vdW-DF2 predicts that the (11$\bar{2}$0) facet of ordered Cs$_{0.5}$K$_{0.5}$Br [P$\bar{3}$m1] (7.1 Å film) has a CBM depth below vacuum of 1.50 eV.
r²SCAN+rVV10 predicts that MoSeTe [Cm] (remark: doubtful) has an electron band mass of 0.61 m0.
HSE06@PBE predicts that the (110) surface of thortveitite-type In2Ge2O7 [C2/m] (10.6 Å film) has a CBM depth below vacuum of 5.60 eV.
PBE+D3(BJ) predicts that the (0001) facet of corundum-type In$_{2}$O$_{3}$ (7.3 Å film) (remark: doubtful: it includes the strain energy of another functional's geometry) has a surface energy of 1.35 J m⁻².